Calculated properties

Task: estimate the DFT (PBE) result for In3Ga3Te5Se (Pm, monoclinic).
Answer: average distance from Te to its 6 nearest neighbors 3.045 Å and average distance from Se to its 6 nearest neighbors 2.967 Å

Task: estimate the DFT (PBEsol) result for Sn2Pb6Se5TeS2 (Pm, monoclinic).
Answer: average distance from Te to its 6 nearest neighbors 3.114 Å and average distance from S to its 6 nearest neighbors 2.996 Å

Task: estimate the DFT (PBE) result for ordered In0.5Ga0.5Te (P2/m, monoclinic).
Answer: average distance from Te to its 6 nearest neighbors 3.059 Å